Formula, System, Method, Remark, Result
the reaction CCHCHCC* → CHCHC* + C2* on Ru(10-15), -, rev-vdW-DF2, this method missed its lab check, barrier height from the adsorbed reactant to the transition state 0.94 eV
reaction MoH(Cp)* → MoH* + (Cp)* on Mo(110), -, RPBE//rev-vdW-DF2, -, barrier height from the adsorbed reactant to the transition state 0.34 eV
the reaction CHCHC* → CHC* + CH* on Rh(111) precovered with 4.0 I per nm², 1.01 nm² cell, rev-vdW-DF2, this method missed its lab check on clean surfaces' barriers, "barrier height from the adsorbed reactant to the transition state 1.22 eV; reverse reaction barrier with respect to separately adsorbed products 0.91 eV; transition-state energy relative to that on the clean surface, both referenced to the gas phase 0.67 eV"